First-principles data

MoSn3Se8 in No. 156, same cell size and shape as MoSn3S8 / HSE06 (remark: doubtful) / density of states within about 0.4 eV of the Fermi energy: 0.124 states/eV per atom